First-principles data

We ran r2SCAN meta-GGA on a Zn atom (bonded to 4 O; 2.51 Å from the defect) at interstitial H (charge -1; as a hydroxyl; nearest metals Zn at 2.5 Å, Ga at 2.6 Å, In at 2.7 Å, Zn at 2.8 Å and Ga at 3.0 Å) in amorphous InGaZnO4 of low density (5.53 g/cm³) (remark: such values missed their lab check; a learned potential made the glass; the structure isn't a minimum in HSE06; metals trap two of the electrons, and in HSE06 such forms are almost never as stable as charge +1; includes a lasting rearrangement of the glass) and found that its QCC C_Q for Zn-67 is -13.7 MHz and its quadrupolar asymmetry parameter η<sub>Q</sub> is 0.24.